The band of the skeletal bend at B bonded to two F and two Rh (mixed with the symmetric B-F stretch of F bonded to B; the higher in wavenumber of 2 such; one mode per cell) at the reacting site before the step F* + BF2* → BF3 (earlier: BF3 dissociates at its bond to F) on Rh(111) with no preadsorbed species (1.0 nm² cell) was studied in r2SCAN+rVV10 (remark: such values missed their lab check in r2SCAN+rVV10), where its harmonic frequency equals 550 cm-1.

the reaction CH3N(CH2)CHCH(O)N(CH3)CH3* → CH3N(CH)CHCH(O)N(CH3)CH3* + H* on Co(0001) was studied in optB88-vdW//rev-vdW-DF2 (remark: not checked against measurements), where its ΔE of reaction with adsorbates at infinite separation equals -0.19 eV.